Computed values

| Crystal | Symmetry | Case | Theory | Closest separation of the Hf atom pair [Å] |
|---|---|---|---|---|
| Pb5HfO8 | P1 | middle pair | HSE06 | 3.814 |